{"compound": "P₂WO₈", "space_group": "P3̄m1", "method": "r2SCAN meta-GGA", "theoretical VBM–CBM gap [eV]": 2.14}
{"compound": "In₃Ga₃N₄As₂", "space_group": "Cm", "system": "neutral gallium antisite on the indium site (Ga_In) (next to 1 N), 36-atom cell", "method": "HSE06 hybrid DFT", "mean density of states in a window of roughly ±0.4 eV centred on E_F [states/eV per atom]": 0.051}